Computed values

decomposition of chemisorbed or physisorbed CH2C(CH)CH2 to surface-bound CH2C(C)CH2 and H on Al/Ru-terminated RuAl(110)
functional: r2SCAN+rVV10//rev-vdW-DF2
remark: not checked against measurements; the slab's lower magnetic state isn't used
Δ_rE for separately adsorbed species: -0.12 eV

V_O–2H complex near the interface of SiO2 on the polar Al0.25Ga0.75N faces, 1.0 Å into amorphous SiO2 from interface 1 (metal-polar Al0.25Ga0.75N(0001)/SiO2)
functional: r2SCAN
remark: one site in one model; a metastable level in HSE06; the same calculation in HSE06 missed its lab check
+2/+1 trap level above the Al0.25Ga0.75N valence band edge: 2.63 eV
+1/0 trap level above the Al0.25Ga0.75N valence band edge: 0.30 eV